Simulation summary

- MgAgBi [R3m]: r2SCAN+rVV10 nearest-neighbour bond length d(Mg–Ag) 2.84 Å, nearest-neighbour bond length d(Ag–Bi) 2.90 Å, nearest-neighbour bond length d(Mg–Bi) 2.94 Å
- hexagonal close-packed Pd: r2SCAN meta-GGA smallest palladium–palladium separation d$_{min}$ 2.75 Å
- HgCdBr$_{2}$ [R$\bar{3}$m]: r2SCAN+rVV10 nearest-neighbour bond length d(Cd–Br) 2.77 Å, nearest-neighbour bond length d(Hg–Br) 3.78 Å
- ScMgRuPd [P4mm]: r2SCAN meta-GGA nearest-neighbour bond length d(Sc–Ru) 2.70 Å, nearest-neighbour bond length d(Mg–Ru) 2.74 Å, nearest-neighbour bond length d(Mg–Pd) 2.75 Å
- Ti2AsSe6 [C2/m]: r2SCAN+rVV10 nearest-neighbour bond length d(Ti–Se) 2.54 Å, nearest-neighbour bond length d(As–Se) 2.60 Å
- LiSnI$_{3}$ [Cmc2$_{1}$]: r2SCAN+rVV10 nearest-neighbour bond length d(Li–I) 2.74 Å, nearest-neighbour bond length d(Sn–I) 2.99 Å
- PbSbO(PO$_{4}$) [P$\bar{1}$]: r2SCAN meta-GGA nearest-neighbour bond length d(P–O) 1.54 Å, nearest-neighbour bond length d(Sb–O) 1.99 Å, nearest-neighbour bond length d(Pb–O) 2.44 Å
- PbHgMn$_{2}$Cl$_{8}$ [P2/m]: r2SCAN+U+rVV10 nearest-neighbour bond length d(Mn–Cl) 2.54 Å, nearest-neighbour bond length d(Hg–Cl) 2.64 Å, nearest-neighbour bond length d(Pb–Cl) 2.83 Å
- PuS$_{2}$O$_{9}$ [P$\bar{1}$]: r2SCAN meta-GGA nearest-neighbour bond length d(S–O) 1.42 Å, nearest-neighbour bond length d(Pu–O) 1.72 Å
- LiTlInI$_{3}$ [P2$_{1}$/m]: r2SCAN+rVV10 nearest-neighbour bond length d(Li–I) 2.74 Å, nearest-neighbour bond length d(In–I) 3.20 Å, nearest-neighbour bond length d(Tl–I) 3.42 Å
- Ba$_{2}$MgAl [Cmcm]: r2SCAN meta-GGA nearest-neighbour bond length d(Mg–Al) 2.90 Å, smallest barium–barium separation d$_{min}$ 3.69 Å
- Y2CSb [P63/mmc]: r2SCAN meta-GGA nearest-neighbour bond length d(Y–C) 2.52 Å, nearest-neighbour bond length d(Y–Sb) 3.22 Å